Within a mean-field microkinetic model on rev-vdW-DF2 (worse than guessing on published processes), thermal atomic layer deposition of Co on Co(0001) from CoH(PF<sub>3</sub>)<sub>4</sub> and HCOOH, with CoH(PF<sub>3</sub>)<sub>4</sub> dosed first (doses: 10 Pa for 2 s then 100 Pa for 10 s, with 5 s purges) (remark: this model missed its lab check; may miss an oxide, with no Hubbard U; unlimited, CVD-like growth from an endless supply of gas, with solid Co2P favoured; the precursor alone deposits more if its residues can form a compound) is found to have a net Co loading per cycle at T = 300 °C of 1.1 atoms/nm² and a net Co loading per cycle at T = 400 °C of 1.5 atoms/nm².
Within a mean-field microkinetic model on r2SCAN+rVV10//rev-vdW-DF2 (worse than guessing on published processes), three-step thermal ALD of CoSi<sub>2</sub> with Co<sub>2</sub>(CO)<sub>8</sub>, SiH<sub>4</sub> and H<sub>2</sub> pulses, in that order, on Si-terminated CoSi<sub>2</sub>(111) (doses: 10 Pa for 2 s then 100 Pa for 10 s then 100 Pa for 10 s, with 5 s purges) (remark: this model missed its lab check; growth from the precursor alone may be false; the model has no sink for the precursor's carbon, so any that stays limits growth; unlimited, CVD-like growth from an endless supply of gas, with solid C favoured) is found to have a net Co loading per cycle at T = 400 °C of 2600 atoms/nm² and a net Si loading per cycle at T = 400 °C of 5200 atoms/nm².
Within a mean-field microkinetic model on r2SCAN+rVV10//rev-vdW-DF2 (worse than guessing on published processes), thermal ALD of CoAl on Al/Co-terminated CoAl(110) from Co(iPr-amd)2, then AlCl3, then H2 (doses: 10 Pa for 2 s then 100 Pa for 10 s then 100 Pa for 10 s, with 5 s purges, iPr-amd: N,N'-diisopropylacetamidinate) (remark: this model missed its lab check; the precursor already loosens a ligand as it lands; the model has no sink for the precursor's carbon, so any that stays limits growth; the precursor may be bound too weakly, as this method favours another spin; the slab's lower magnetic state isn't used; self-limited growth, off the film's composition, with solid AlN favoured) is found to have a net Co loading per cycle at T = 400 °C of 0.23 atoms/nm².